Relaxed structures from a DFT study of a free-standing (001) film of 6 cation layers cut from monoclinic (P21/c) HfO2; 2×1 cell, bare, doped with 1 La for Hf and 1 F for O per 53 Å² cell

They can include metastable forms, forms that only their symmetry keeps from distorting, and reference structures, such as a clean host or a free molecule. Many lattices were held, and may come from another functional. Learned potentials proposed many of the starting structures, and made any amorphous part.

A film (1 F, 23 Hf, 1 La and 47 O atoms), relaxed in r2SCAN+rVV10:
72
Lattice="10.1736 0 0 0 5.1829 0 0 0 29.3" pbc="T T F"
O 4.041 1.515 6.984
O 9.129 1.514 6.981
O 1.259 4.17 7.326
O 6.342 4.172 7.326
Hf 2.818 0.239 7.893
Hf 7.905 0.239 7.89
Hf 0.086 2.767 8.134
Hf 5.171 2.769 8.136
O 1.587 1.546 8.642
O 6.674 1.549 8.639
O 3.594 3.874 9.045
O 8.682 3.873 9.038
O 3.957 1.21 9.549
O 9.044 1.21 9.545
O 0.818 3.514 10.061
O 5.904 3.515 10.061
Hf 7.572 2.37 10.448
Hf 2.485 2.37 10.452
Hf 4.727 4.955 10.838
Hf 9.815 4.956 10.835
O 1.282 0.936 11.217
O 6.368 0.935 11.213
O 3.149 3.871 11.783
O 8.239 3.872 11.773
O 3.612 1.346 12.113
O 8.699 1.345 12.107
O 0.385 4.275 12.722
O 5.472 4.271 12.721
Hf 2.071 0.229 13.061
Hf 7.158 0.227 13.054
Hf 4.277 2.814 13.475
Hf 9.375 2.809 13.468
O 0.883 1.688 13.807
O 5.958 1.684 13.804
O 2.717 3.921 14.44
O 7.812 3.918 14.418
O 3.199 1.261 14.714
O 8.285 1.261 14.708
O 5.042 3.512 15.344
O 10.128 3.489 15.34
Hf 1.646 2.371 15.683
Hf 6.726 2.382 15.656
Hf 3.837 4.962 16.097
Hf 8.947 4.958 16.081
O 0.467 0.896 16.409
O 5.511 0.932 16.426
O 7.387 3.847 17.018
O 2.301 3.854 17.069
O 2.787 1.346 17.346
O 7.832 1.315 17.329
O 9.734 4.233 17.916
O 4.613 4.276 17.969
Hf 1.244 0.204 18.304
Hf 6.231 0.275 18.283
Hf 8.53 2.806 18.63
Hf 3.396 2.825 18.779
O 10.1 1.564 19.01
O 5.113 1.71 19.139
O 7.039 4.013 19.568
O 1.819 3.895 19.663
O 2.312 1.293 19.953
O 7.458 1.376 20.086
O 9.341 3.524 20.494
O 4.297 3.647 20.605
Hf 0.735 2.333 20.882
Hf 5.991 2.692 20.905
Hf 8.284 5.015 21.172
La 2.868 4.947 21.728
O 9.944 0.798 21.785
F 5.123 1.254 22.046
O 7.002 3.892 22.171
O 1.839 3.083 22.319

A film (1 F, 23 Hf, 1 La and 47 O atoms), relaxed in r2SCAN+rVV10:
72
Lattice="10.1736 0 0 0 5.1829 0 0 0 29.3" pbc="T T F"
O 4.041 1.526 6.978
O 9.125 1.527 6.982
O 1.253 4.184 7.324
O 6.344 4.181 7.323
Hf 2.816 0.251 7.887
Hf 7.903 0.25 7.891
Hf 0.083 2.781 8.133
Hf 5.171 2.779 8.131
O 1.586 1.561 8.635
O 6.67 1.556 8.642
O 3.593 3.884 9.035
O 8.678 3.885 9.043
O 3.954 1.22 9.542
O 9.04 1.221 9.547
O 0.814 3.525 10.059
O 5.903 3.526 10.058
Hf 2.483 2.381 10.445
Hf 7.569 2.38 10.451
Hf 4.726 4.967 10.832
Hf 9.811 4.965 10.836
O 1.279 0.945 11.209
O 6.364 0.949 11.218
O 3.149 3.883 11.77
O 8.232 3.881 11.782
O 3.61 1.356 12.104
O 8.694 1.356 12.112
O 0.381 4.282 12.719
O 5.47 4.283 12.719
Hf 2.068 0.238 13.05
Hf 7.154 0.239 13.062
Hf 4.285 2.819 13.467
Hf 9.359 2.826 13.473
O 0.868 1.696 13.798
O 5.963 1.694 13.811
O 2.723 3.929 14.415
O 7.8 3.933 14.44
O 3.195 1.271 14.702
O 8.283 1.274 14.715
O 5.038 3.5 15.341
O 10.126 3.523 15.339
Hf 1.635 2.392 15.65
Hf 6.727 2.378 15.686
Hf 3.858 4.973 16.077
Hf 8.926 4.976 16.095
O 0.426 0.942 16.418
O 5.548 0.906 16.415
O 2.295 3.863 17.015
O 7.381 3.868 17.068
O 2.748 1.337 17.32
O 7.863 1.352 17.351
O 4.637 4.251 17.92
O 9.702 4.282 17.959
Hf 6.332 0.188 18.306
Hf 1.153 0.283 18.285
Hf 3.4 2.837 18.631
Hf 8.488 2.845 18.773
O 5.026 1.601 19.015
O 10.17 1.684 19.13
O 1.956 4.038 19.571
O 6.91 3.898 19.67
O 7.397 1.312 19.969
O 2.376 1.388 20.038
O 4.269 3.58 20.498
O 9.38 3.62 20.587
Hf 5.762 2.315 20.805
Hf 0.864 2.569 20.973
Hf 3.109 5.004 21.183
La 8.336 0.005 21.678
O 4.761 0.89 21.777
O 0.021 1.174 22.037
O 1.928 3.808 22.184
F 7.001 2.968 22.322

A film (1 F, 23 Hf, 1 La and 47 O atoms), relaxed in r2SCAN+rVV10:
72
Lattice="10.1736 0 0 0 5.1829 0 0 0 29.3" pbc="T T F"
O 4.056 1.518 7.003
O 9.145 1.517 7.006
O 6.359 4.174 7.345
O 1.27 4.175 7.358
Hf 2.834 0.243 7.915
Hf 7.92 0.24 7.912
Hf 0.099 2.768 8.162
Hf 5.188 2.771 8.155
O 1.605 1.553 8.664
O 6.69 1.551 8.659
O 3.608 3.876 9.066
O 8.695 3.874 9.062
O 3.974 1.212 9.566
O 9.059 1.208 9.569
O 0.824 3.505 10.1
O 5.921 3.519 10.077
Hf 2.502 2.37 10.474
Hf 7.588 2.375 10.47
Hf 4.743 4.956 10.856
Hf 9.831 4.96 10.864
O 1.306 0.925 11.233
O 6.382 0.941 11.235
O 3.163 3.874 11.804
O 8.254 3.874 11.797
O 3.631 1.348 12.128
O 8.715 1.353 12.129
O 5.494 4.262 12.731
O 0.383 4.302 12.774
Hf 2.089 0.233 13.085
Hf 7.175 0.226 13.073
Hf 4.295 2.814 13.491
Hf 9.387 2.809 13.498
O 0.917 1.723 13.806
O 5.965 1.668 13.835
O 7.825 3.92 14.442
O 2.733 3.918 14.455
O 3.222 1.257 14.73
O 8.3 1.256 14.72
O 5.067 3.526 15.349
O 10.113 3.449 15.416
Hf 1.67 2.383 15.692
Hf 6.738 2.377 15.681
Hf 3.872 4.964 16.119
Hf 8.943 4.965 16.106
O 0.509 0.85 16.371
O 5.512 0.963 16.491
O 7.395 3.846 17.042
O 2.323 3.864 17.069
O 7.855 1.323 17.314
O 2.806 1.354 17.354
O 4.665 4.229 17.977
O 9.678 4.35 18.034
Hf 1.232 0.23 18.262
Hf 6.284 0.272 18.354
Hf 8.5 2.801 18.661
Hf 3.49 2.79 18.763
O 0.063 1.731 18.945
O 5.06 1.604 19.241
O 1.846 3.907 19.624
O 7.073 4.011 19.62
O 7.541 1.338 19.939
O 2.345 1.251 20.006
O 4.192 3.699 20.628
O 9.239 3.332 20.651
Hf 0.778 2.365 20.893
Hf 8.413 5.07 21.078
Hf 2.77 4.838 21.297
La 5.997 2.594 21.358
O 10.167 0.74 21.694
F 4.061 0.908 22.242
O 1.758 3.474 22.24
O 7.048 4.565 22.297

A film (1 F, 23 Hf, 1 La and 47 O atoms), relaxed in r2SCAN+rVV10:
72
Lattice="10.1736 0 0 0 5.1829 0 0 0 29.4" pbc="T T F"
O 4.039 1.529 6.983
O 9.134 1.525 6.976
O 1.274 4.177 7.304
O 6.355 4.181 7.296
Hf 2.817 0.255 7.892
Hf 7.905 0.253 7.881
Hf 0.094 2.786 8.119
Hf 5.18 2.791 8.119
O 6.666 1.554 8.637
O 1.576 1.549 8.653
O 3.605 3.894 9.036
O 8.694 3.89 9.019
O 9.038 1.228 9.543
O 3.949 1.233 9.555
O 0.839 3.555 10.032
O 5.929 3.56 10.02
Hf 7.569 2.386 10.441
Hf 2.482 2.386 10.457
Hf 4.73 4.965 10.823
Hf 9.824 4.973 10.823
O 1.266 0.98 11.244
O 6.344 0.982 11.228
O 3.157 3.887 11.777
O 8.253 3.89 11.75
O 3.605 1.352 12.132
O 8.69 1.358 12.109
O 5.509 4.229 12.663
O 0.414 4.252 12.689
Hf 7.154 0.235 13.048
Hf 2.068 0.242 13.074
Hf 4.296 2.829 13.473
Hf 9.368 2.83 13.46
O 5.917 1.627 13.859
O 0.843 1.653 13.855
O 2.742 3.929 14.439
O 7.833 3.938 14.39
O 8.268 1.285 14.703
O 3.18 1.282 14.756
O 0 3.563 15.308
O 5.115 3.604 15.277
Hf 6.7 2.338 15.703
Hf 1.635 2.401 15.683
Hf 3.873 4.962 16.106
Hf 8.948 4.995 16.051
O 0.433 1 16.51
O 5.424 1.037 16.547
O 7.515 3.787 16.969
O 2.232 3.887 17.069
O 7.969 1.302 17.32
O 2.752 1.337 17.458
O 4.587 4.012 17.839
O 9.735 4.294 17.95
Hf 1.174 0.258 18.353
La 6.352 0.026 18.582
Hf 8.632 2.772 18.592
Hf 3.314 2.854 18.75
O 10.118 1.604 19.266
F 4.718 1.463 19.44
O 6.922 3.055 19.555
O 1.92 3.991 19.657
O 2.251 1.332 20.212
O 4.415 3.708 20.545
O 9.374 3.738 20.589
O 7.15 0.794 20.827
Hf 0.74 2.489 21.112
Hf 5.88 2.405 21.282
Hf 3.13 5.003 21.331
Hf 8.412 4.915 21.807
O 4.499 1.096 22.059
O 9.86 1.138 22.147
O 1.851 3.757 22.234
O 7.058 3.525 22.424

A film (1 F, 23 Hf, 1 La and 47 O atoms), relaxed in r2SCAN+rVV10:
72
Lattice="10.1736 0 0 0 5.1829 0 0 0 29.4" pbc="T T F"
O 4.006 1.541 6.995
O 9.103 1.539 6.995
O 1.242 4.188 7.309
O 6.325 4.195 7.325
Hf 2.785 0.265 7.901
Hf 7.878 0.266 7.903
Hf 0.065 2.801 8.134
Hf 5.149 2.798 8.137
O 1.54 1.555 8.671
O 6.64 1.568 8.653
O 3.575 3.904 9.042
O 8.664 3.901 9.046
O 3.918 1.242 9.559
O 9.009 1.239 9.565
O 0.823 3.589 10.028
O 5.888 3.551 10.052
Hf 2.451 2.401 10.461
Hf 7.543 2.395 10.466
Hf 4.707 4.983 10.836
Hf 9.789 4.978 10.841
O 6.338 0.971 11.232
O 1.205 1.027 11.283
O 3.131 3.898 11.779
O 8.222 3.902 11.78
O 3.57 1.359 12.115
O 8.668 1.373 12.141
O 0.406 4.219 12.677
O 5.469 4.272 12.695
Hf 7.141 0.242 13.075
Hf 2.024 0.254 13.071
Hf 4.267 2.832 13.458
Hf 9.345 2.843 13.506
O 5.924 1.673 13.822
O 0.759 1.592 13.966
O 2.695 3.933 14.426
O 7.805 3.939 14.43
O 3.139 1.295 14.691
O 8.265 1.299 14.757
O 5.043 3.551 15.281
O 0.014 3.663 15.314
Hf 1.602 2.409 15.717
Hf 6.689 2.379 15.687
Hf 3.814 4.982 16.024
Hf 8.927 5.013 16.168
O 5.415 0.977 16.431
O 0.285 1.258 16.783
O 7.373 3.85 17.001
O 2.276 3.912 17.073
O 7.703 1.198 17.324
O 2.797 1.346 17.291
O 4.64 4.161 17.806
O 9.808 4.362 17.952
Hf 6.196 0.107 18.227
Hf 1.354 0.169 18.326
La 8.665 2.64 18.841
Hf 3.521 2.785 18.785
O 5.271 1.637 19.183
F 0.036 1.109 19.735
O 1.908 3.882 19.689
O 7.065 4.117 19.74
O 2.484 1.314 19.871
O 4.326 3.691 20.467
O 7.483 1.367 20.871
O 9.522 3.528 21.111
Hf 5.684 2.362 21.198
Hf 1.159 2.531 21.26
Hf 7.93 4.687 21.435
Hf 3.001 5.113 21.455
O 4.555 1.035 22.041
O 1.346 0.835 22.163
O 2.348 3.5 22.39
O 6.641 3.672 22.405

A film (1 F, 23 Hf, 1 La and 47 O atoms), relaxed in r2SCAN+rVV10:
72
Lattice="10.1736 0 0 0 5.1829 0 0 0 29.4" pbc="T T F"
O 3.97 1.512 7.012
O 9.065 1.508 7.004
O 1.201 4.161 7.337
O 6.281 4.166 7.335
Hf 2.748 0.236 7.92
Hf 7.837 0.236 7.911
Hf 0.023 2.767 8.151
Hf 5.109 2.771 8.153
O 1.509 1.534 8.68
O 6.602 1.541 8.663
O 3.533 3.875 9.066
O 8.621 3.87 9.05
O 3.883 1.212 9.582
O 8.973 1.207 9.57
O 0.766 3.533 10.068
O 5.85 3.528 10.064
Hf 2.414 2.368 10.483
Hf 7.505 2.37 10.47
Hf 4.661 4.949 10.857
Hf 9.754 4.956 10.855
O 6.289 0.949 11.246
O 1.198 0.959 11.271
O 3.086 3.867 11.805
O 8.182 3.877 11.781
O 8.63 1.352 12.134
O 3.537 1.332 12.153
O 0.336 4.246 12.734
O 5.427 4.23 12.716
Hf 1.999 0.223 13.1
Hf 7.095 0.219 13.072
Hf 4.222 2.805 13.495
Hf 9.308 2.809 13.504
O 0.786 1.646 13.891
O 5.863 1.626 13.859
O 7.758 3.913 14.416
O 2.655 3.902 14.457
O 8.222 1.275 14.718
O 3.115 1.237 14.775
O 4.984 3.509 15.337
O 10.101 3.552 15.393
Hf 6.638 2.349 15.704
Hf 1.594 2.376 15.722
Hf 3.775 4.921 16.136
Hf 8.86 4.993 16.1
O 5.373 0.925 16.52
O 0.325 1.092 16.583
O 7.341 3.833 16.97
O 2.227 3.819 17.104
O 7.657 1.198 17.245
O 2.804 1.272 17.481
O 4.631 4.084 17.938
O 9.609 4.576 18.05
Hf 1.254 0.123 18.335
Hf 6.219 0.102 18.266
La 8.865 2.523 18.681
Hf 3.492 2.712 18.921
O 5.164 1.51 19.263
O 0.72 1.764 19.344
F 6.948 3.743 19.539
O 2.237 4.164 19.757
O 7.537 1.021 20.265
O 4.593 3.625 20.621
O 2.767 1.574 20.667
O 9.738 3.834 20.685
Hf 6.032 2.314 21.133
Hf 1.058 2.579 21.291
Hf 3.452 5.022 21.437
Hf 8.54 5.043 21.568
O 5.045 0.953 22.131
O 9.954 1.231 22.092
O 7.266 3.586 22.141
O 2.144 3.894 22.396

A film (1 F, 23 Hf, 1 La and 47 O atoms), relaxed in r2SCAN+rVV10:
72
Lattice="10.1736 0 0 0 5.1829 0 0 0 29.4" pbc="T T F"
O 3.922 1.461 7.039
O 9.033 1.453 6.998
O 1.198 4.093 7.29
O 6.261 4.109 7.301
Hf 2.698 0.186 7.938
Hf 7.798 0.189 7.904
Hf 0.005 2.726 8.124
Hf 5.082 2.739 8.143
O 1.436 1.452 8.729
O 6.544 1.476 8.676
O 8.609 3.821 9.015
O 3.524 3.844 9.06
O 3.818 1.185 9.622
O 8.924 1.161 9.566
O 5.858 3.538 10.021
O 0.785 3.561 9.993
Hf 2.353 2.332 10.513
Hf 7.471 2.329 10.462
Hf 4.638 4.909 10.846
Hf 9.729 4.91 10.842
O 6.211 0.978 11.294
O 1.091 1.009 11.38
O 8.183 3.821 11.741
O 3.078 3.839 11.79
O 8.6 1.259 12.124
O 3.46 1.304 12.211
O 0.409 4.061 12.634
O 5.427 4.159 12.674
Hf 1.953 0.159 13.139
Hf 7.036 0.204 13.088
Hf 9.308 2.724 13.473
Hf 4.193 2.791 13.498
O 5.734 1.546 13.96
O 0.626 1.273 14.159
O 7.772 3.881 14.33
O 2.689 3.896 14.471
O 8.052 1.378 14.629
O 3.128 1.267 14.869
O 0.05 3.378 15.228
O 5.055 3.629 15.307
Hf 6.641 2.436 15.667
Hf 1.686 2.431 15.818
La 9.228 0.011 16.036
Hf 3.916 5.03 16.219
O 5.528 1.053 16.632
F 7.256 4.068 16.946
O 0.571 1.337 17.052
O 2.443 3.866 17.148
O 7.804 1.615 17.55
O 2.976 1.26 17.658
O 4.844 4.205 18.003
O 10.003 4.099 18.086
Hf 6.38 0.348 18.469
Hf 1.355 0.225 18.622
Hf 3.635 2.841 18.837
Hf 8.851 2.745 18.949
O 5.163 1.597 19.414
O 7.445 4.127 19.542
O 10.169 1.354 19.624
O 2.195 3.915 19.792
O 2.41 1.256 20.391
O 7.511 1.404 20.356
O 4.594 3.721 20.633
O 9.686 3.615 20.756
Hf 5.936 2.389 21.276
Hf 0.893 2.333 21.386
Hf 8.419 5.006 21.355
Hf 3.293 4.92 21.469
O 4.745 1.058 22.139
O 9.851 1.019 22.244
O 7.116 3.789 22.208
O 2.097 3.645 22.402

A film (1 F, 23 Hf, 1 La and 47 O atoms), relaxed in r2SCAN+rVV10:
72
Lattice="10.1736 0 0 0 5.1829 0 0 0 29.4" pbc="T T F"
O 4.003 1.534 7.009
O 9.074 1.533 7.008
O 1.233 4.187 7.3
O 6.314 4.185 7.327
Hf 2.769 0.263 7.909
Hf 7.853 0.264 7.921
Hf 0.052 2.805 8.128
Hf 5.134 2.799 8.148
O 1.527 1.562 8.658
O 6.61 1.556 8.689
O 3.565 3.904 9.049
O 8.652 3.905 9.056
O 3.898 1.241 9.581
O 8.986 1.246 9.583
O 0.812 3.588 10.006
O 5.888 3.58 10.055
Hf 2.434 2.407 10.471
Hf 7.516 2.393 10.483
Hf 9.79 4.975 10.836
Hf 4.68 4.98 10.854
O 1.215 1.001 11.248
O 6.282 1.006 11.285
O 3.127 3.902 11.785
O 8.212 3.901 11.804
O 3.551 1.383 12.155
O 8.621 1.357 12.157
O 0.435 4.184 12.626
O 5.466 4.253 12.716
Hf 2.024 0.273 13.096
Hf 7.093 0.252 13.094
Hf 4.243 2.838 13.513
Hf 9.334 2.86 13.456
O 0.712 1.583 13.85
O 5.919 1.673 13.916
O 2.804 4.044 14.441
O 7.69 3.935 14.477
O 3.285 1.29 14.778
O 8.258 1.298 14.853
O 10.052 3.822 15.157
O 5.057 3.572 15.394
Hf 6.685 2.404 15.739
La 1.578 2.538 15.865
Hf 8.784 4.927 16.149
Hf 3.939 5.047 16.172
O 5.562 0.996 16.645
F 0.321 0.808 16.735
O 7.432 3.784 17.141
O 2.509 4.06 17.303
O 7.933 1.246 17.556
O 2.771 1.326 17.709
O 9.906 4.017 17.917
O 4.842 4.155 18.022
Hf 6.365 0.2 18.504
Hf 1.317 0.087 18.621
Hf 3.605 2.826 18.847
Hf 8.648 2.751 18.831
O 0.044 1.507 19.306
O 5.149 1.57 19.338
O 7.198 3.926 19.724
O 2.062 3.795 19.823
O 7.466 1.246 20.31
O 2.319 1.11 20.413
O 9.573 3.619 20.611
O 4.469 3.618 20.679
Hf 0.815 2.317 21.226
Hf 5.908 2.324 21.226
Hf 8.289 4.875 21.403
Hf 3.202 4.844 21.527
O 4.725 0.963 22.083
O 9.774 0.969 22.053
O 7.065 3.607 22.317
O 1.962 3.554 22.392

A film (1 F, 23 Hf, 1 La and 47 O atoms), relaxed in r2SCAN+rVV10:
72
Lattice="10.1736 0 0 0 5.1829 0 0 0 29.4" pbc="T T F"
O 3.98 1.454 7.022
O 9.027 1.482 7.04
O 1.202 4.126 7.248
O 6.305 4.112 7.333
Hf 2.731 0.189 7.907
Hf 7.811 0.211 7.953
Hf 5.103 2.743 8.147
Hf 0.041 2.767 8.116
O 1.483 1.498 8.645
O 6.545 1.478 8.732
O 3.541 3.826 9.019
O 8.636 3.848 9.086
O 3.837 1.147 9.595
O 8.909 1.186 9.621
O 0.848 3.607 9.946
O 5.865 3.538 10.06
Hf 2.394 2.323 10.479
Hf 7.462 2.343 10.509
Hf 9.743 4.893 10.812
Hf 4.659 4.934 10.883
O 1.075 1.025 11.242
O 6.283 0.948 11.348
O 3.195 3.752 11.764
O 8.08 3.855 11.848
O 3.662 1.328 12.177
O 8.628 1.306 12.259
O 0.276 3.927 12.524
O 5.44 4.204 12.794
Hf 7.079 0.193 13.147
La 1.982 0.047 13.219
Hf 9.177 2.837 13.539
Hf 4.328 2.717 13.576
O 5.958 1.612 14.032
F 0.719 1.771 14.094
O 7.804 3.962 14.555
O 2.882 3.725 14.703
O 8.319 1.311 14.914
O 3.186 1.261 15.031
O 0.089 3.704 15.327
O 5.202 3.597 15.455
Hf 6.764 2.395 15.877
Hf 1.719 2.471 15.96
Hf 9.011 4.998 16.237
Hf 3.957 4.951 16.262
O 0.456 1.033 16.647
O 5.558 0.993 16.681
O 7.493 3.872 17.195
O 2.377 3.924 17.251
O 7.906 1.34 17.588
O 2.788 1.389 17.637
O 9.85 4.214 18.038
O 4.739 4.233 18.107
Hf 1.241 0.277 18.522
Hf 6.339 0.272 18.526
Hf 3.51 2.859 18.935
Hf 8.599 2.856 18.872
O 0.043 1.665 19.338
O 5.136 1.666 19.347
O 2.047 4.039 19.809
O 7.136 4.007 19.778
O 7.464 1.35 20.319
O 2.377 1.375 20.364
O 4.42 3.701 20.724
O 9.52 3.724 20.662
Hf 0.8 2.469 21.241
Hf 5.901 2.452 21.239
Hf 8.27 4.999 21.449
Hf 3.173 5.003 21.478
O 4.724 1.072 22.071
O 9.789 1.088 22.063
O 1.934 3.738 22.378
O 7.052 3.721 22.357
